## Hf3Zr5N8 [R-3m]
r2SCAN results
elastic constant C11: 473 GPa
elastic constant C12: 150 GPa
elastic constant C13: 184 GPa
elastic constant C33: 431 GPa
elastic constant C44: 195 GPa
elastic constant C14: -47.0 GPa

## palladium mercury phosphide (Pd5HgP) [P4/mmm]
r2SCAN results
elastic constant C11: 219 GPa
elastic constant C12: 167 GPa
elastic constant C13: 120 GPa
elastic constant C33: 227 GPa
elastic constant C44: 42.7 GPa
elastic constant C66: 93.1 GPa

## HfTiC [Pmmn]
r2SCAN results
elastic constant C11: 340 GPa
elastic constant C12: 102 GPa
elastic constant C13: 64.4 GPa
elastic constant C22: 343 GPa
elastic constant C23: 102 GPa
elastic constant C33: 190 GPa

## strontium zirconium selenide (SrZr4Se8) [R-3m]
r2SCAN+rVV10 results
elastic constant C11: 109 GPa
elastic constant C12: 25.2 GPa
elastic constant C13: 18.5 GPa
elastic constant C33: 42.3 GPa
elastic constant C44: 19.9 GPa
elastic constant C14: -8.8 GPa

## intermetallic TaNb10 [C2/m]
r2SCAN results
elastic constant C46: 0.2 GPa

## C28H32Cl2MnN8O2 [P-1]
r2SCAN+rVV10 results
elastic constant C24: 3.1 GPa
elastic constant C25: -2.6 GPa
elastic constant C26: -2.7 GPa
elastic constant C34: -0.1 GPa
elastic constant C35: -1.1 GPa
elastic constant C36: -1.2 GPa

## Ti6MnCo5 [Immm]
r2SCAN results
elastic constant C44: 86.6 GPa
elastic constant C55: 92.4 GPa
elastic constant C66: 86.2 GPa

## barium nitride (BaN) [C2/m]
r2SCAN+rVV10 results
elastic constant C46: -1.0 GPa

## C4H12O10Sr [P-1]
r2SCAN+rVV10 results
elastic constant C24: 0.6 GPa
elastic constant C25: 3.0 GPa
elastic constant C26: 4.2 GPa
elastic constant C34: -3.4 GPa
elastic constant C35: 14.6 GPa
elastic constant C36: 1.2 GPa

## yttrium tantalum oxide (Y5Ta2O12) [C2/m]
r2SCAN results
elastic constant C44: 59.4 GPa
elastic constant C55: 78.2 GPa
elastic constant C66: 63.2 GPa
elastic constant C15: -4.2 GPa
elastic constant C25: -0.7 GPa
elastic constant C35: 3.9 GPa

## molybdenum iron phosphide (MoFe2P12) [Pbcn]
r2SCAN results
elastic constant C11: 353 GPa
elastic constant C12: 64.5 GPa
elastic constant C13: 59.8 GPa
elastic constant C22: 323 GPa
elastic constant C23: 58.4 GPa
elastic constant C33: 351 GPa

## silver palladium fluoride (AgPd2F5) [C2/m]
r2SCAN results
remark: elastically unstable
elastic constant C44: 2.1 GPa
elastic constant C55: 10.9 GPa
elastic constant C66: 13.9 GPa
elastic constant C15: 5.8 GPa
elastic constant C25: -4.4 GPa
elastic constant C35: -5.2 GPa